r2SCAN run on Ca₂Pd₄AlGe₃ (P4̄m2) finished: DOS within ~0.4 eV of E_F = 0.478 states/eV per atom
rMS-RPBEl run on Hf₃Ta₃NbC₇ (P1), V_Ta× defect (site 3 of 3), 28-atom supercell, elemental reference states (remark: doubtful: it includes the strain energy of another functional's geometry) finished: defect formation energy = 6.02 eV